{"formula": "a free-standing (001) film of 6 cation layers cut from polar orthorhombic (Pca21) Hf0.5Zr0.5O2", "case": "polar axis c, Hf and Zr in alternate planes, 1×2 cell, with 2 × (OH⁻ added on the positive face and H⁺ added on the negative face), doped with 1 Ba for Hf and 1 O vacancy per 53 Å² cell, dopants in the middle layers", "xc": "r²SCAN+rVV10", "remark": "not checked against measurements; includes a rearrangement of a face", "Ba solution energy with rock-salt BaO as the Ba source and monoclinic HfO2 as the sink [eV per Ba]": 0.550}
{"formula": "free-standing (100) slab of polar orthorhombic (Pca21) ZrO2 with 6 cation layers", "case": "polarization axis c, 1×2 in-plane supercell, no surface passivation, 1 Zr replaced by Ba plus 1 O vacancy per 51 Å², substitution in the cation layer nearest the surface", "xc": "LDA on r²SCAN+rVV10 geometries", "remark": "not checked against measurements; the doped film is only metastable", "Ba solution energy with rock-salt BaO as the Ba source and monoclinic ZrO2 as the sink [eV per Ba]": -1.478, "Δ(E_vac,near − E_vac,far) on doping (faces near to and far from the dopants) [eV]": -1.67}